Calculated properties

Q: What does DFT (r2SCAN) give for a (001) slab of LaRhBN in P4/nmm (slab thickness = 14.9 Å)?
A: The density of states within about 0.2 eV of the Fermi level is 0.225 states/eV per atom.